First-principles data

compound & system & functional & remark & internuclear distance of the molybdenum-oxygen bond [Å] & smallest bond length d(Mo–Mo) [Å] & Mo-Mo bond length (max) [Å] & surface–adsorbate Mo–I bond length [Å] \\
\hline
0.5 ML O(3-fold hollow)/Mo(110)-(2×1) & surface Mo atom (bonded to O and 10 Mo, and to I of the adsorbate; 1.1 Å below the adsorbate-free surface's top heavy atom; one of 4 alike) beside reacted SiH2I2 (split into SiH2 (on O) and 2 × I (on Mo)), coverage 0.89 × 10¹⁴ cm⁻² & r2SCAN+rVV10 & other products may be lower & 2.07 & 2.59 & 3.25 & 2.97 \\